First-principles data

At the LAK on r2SCAN geometries level, an O atom (bonded to 2 Ga and 1 Zn; 2.95 Å from the defect) at an O vacancy (charge +2; the missing O was bonded to 3 In and 1 Ga; nearest metals Ga at 2.1 Å, In at 2.4 Å, In at 2.4 Å, In at 2.6 Å and In at 3.1 Å) in amorphous InGaZnO4 with a low mass density of 5.53 g cm⁻³ (remark: such values missed their lab check; a learned potential made the glass) shows a nuclear quadrupole coupling constant C_Q of ¹⁷O of 4.37 MHz.